Calculated properties

crystal  symmetry  case  experimental value  functional  remark  result
TaMo  Cmmm  +2.25% (100) biaxial strain, out-of-plane dimension fixed  -  PET-OMat-S (machine-learned potential)  without LO-TO splitting  highest phonon wavenumber at q = 0 (without LO–TO splitting) 181 1/cm
MgHfSi2O7  C2  -2.4% biaxial strain in the (010) plane  -  PET-MAD-S 1.6 (machine-learned potential)  -  atomic volume 11.1 Å³ per atom
low quartz (SiO2)  -  -  electronic permittivity = 2.4 (α-quartz), refractive index = 1.547 (quartz, single crystal, at 589 nm), size of the birefringence = 0.009 (quartz, amethyst quartz)  PBE  -  lowest Γ-point phonon frequency excluding acoustic modes (imaginary reported as negative) 112.7 1/cm; average high-frequency dielectric constant 2.418; isotropically averaged refractive index n(λ → ∞) 1.555; signed birefringence (nε − nω) 0.010
CoPdNi2  Pmm2  -2.4% biaxial strain in the (010) plane  -  EAM (force field)  -  atomic volume 11.8 Å³ per atom